Formula	Case	Theory	Remark	C 1s core-level binding energy (CLBE, from the surface's pre-adsorption vacuum level, aligned to one measured peak) [eV]
α-cristobalite SiO2(101) with 4.9 single silanols per nm²	C atom (in C7H11Ru; bonded to 3 H and C; one of 2 alike) of the adsorbed product of the step O-H* + Ru(EtCp)(dmpd) → O-Ru(dmpd)* + EtCpH (dmpd = 2,4-dimethylpentadienyl), coverage 0.61 per nm²	PBEsol ΔSCF on r2SCAN+rVV10 geometries	its lab check passed, but had no case like this; the product may have lower forms	290.44